- gaseous InMe(iBu), name: isobutyl(methyl)indium: r2SCAN-D4//ωB97X-D3(BJ) (remark: not checked against measurements) IE_v 6.54 eV, adiabatic ionization energy 5.59 eV, E(neutral) − E(anion) with both at the neutral equilibrium geometry 0.67 eV, adiabatic electron affinity 1.26 eV, vertical photodetachment energy of the anion 1.44 eV